First-principles data

rhombohedral HfMgO3 [#161] was studied in r2SCAN, where its bulk modulus equals 172 GPa.